{"compound": "0.6 µm of GaAs, doped to 3e16 cm⁻³", "method": "PBE phonon scattering with HSE06-matched bands in an energy-diffusion equation", "electron drift velocity under breakdown conditions [10⁷ cm/s]": 0.529}